Calculated properties

compound & space group & functional & theoretical density [g/cm3] & energy above the lowest-energy combination of other phases [meV per atom] & cohesive energy E$_c$ [eV/atom] \\
\hline
Mg$_2$CoSe$_3$ & #164 & r2SCAN+rVV10 & 5.10 & 34 & 3.84 \\
HgMnS$_2$ & #12 & r²SCAN & 6.09 & 79 & 3.00 \\